Computed values

Compound	Symmetry	Case	Theory	Remark	Result
Y₃BiO₃	C2/m, no. 12	-	HSE06	-	computed direct gap Eg^dir 1.23 eV; computed energy gap including spin-orbit interaction 0.71 eV
InSn₄Te₂	R3m, no. 160	-	r2SCAN	-	density 5.65 g/cm³; energy relative to competing phases 34 meV atom⁻¹; energy of cohesion 3.03 eV per atom
ordered Hg₀.₅Cd₀.₅As₂	Pc, no. 7	-	r2SCAN+rVV10	-	magnetic moment 0.0 μ_B/atom
Ti₁₀O₁₉	C2/m, no. 12	-	PBEsol	-	magnetic moment 0.0 μ_B/atom
(110)-oriented Li₂CdSiTe₃Se surface	Cm, no. 8	against: water	band alignment (HSE06, as a correction to r2SCAN+rVV10)	from the mean of two faces 0.6 eV apart; about 0.8 eV more on a face of like energy; a learned potential puts a cut that couldn't be used 0.05 J/m² lower	HSE06 driving force for water oxidation at pH 7 0.39 eV
(230)-oriented BeZnGe₂As₄ surface	Pc, no. 7	-	r2SCAN	-	surface energy 0.8 J/m2
B₄AsP₃	P3m1, no. 156	-	r2SCAN+rVV10	-	cell volume per atom 12 A^3/atom
MgNi₂O₃	Immm, no. 71	-	r2SCAN+U	-	elongation of the Wulff shape 1.01; flatness of the equilibrium crystal habit 1.01; relative area of the most exposed facet family in the Wulff construction 67 %; weighted surface energy of the Wulff shape 1.12 J/m2; formation energy at a particle size of 5 nm -1.752 eV per atom; sphericity (Wulff construction) 0.81